Calculated properties

| crystal | space group | case | method | remark | total spin magnetic moment of the cell [Bohr magnetons] | maximum local spin moment [Bohr magnetons] |
|---|---|---|---|---|---|---|
| ScIn$_{2}$AlN$_{4}$ | P3m1 | Zn$_\text{Al}$ defect, 1 out of 4 | PBEsol | doubtful: the moment doesn't fit the electron count, so bands are partly filled on this k-mesh | 0.749 | 0.101 |
| K3LiIrO4 | C2/c | neutral Li vacancy, 36-atom cell | PBEsol | - | 11 | 1.285 |
| Mg$_{6}$CrNiO$_{8}$ | P4/mmm | neutral Ni$_\text{Mg}$ defect (site 2 of 3), supercell of 32 atoms | HISS | - | 13.75 | 3.314 |
| Ba$_{6}$Ni$_{5}$O$_{15}$ | R32 | Al$_\text{Ni}$ defect (site 3 of 3), 1 out of 5 | HLE17 | - | 3 | 1.626 |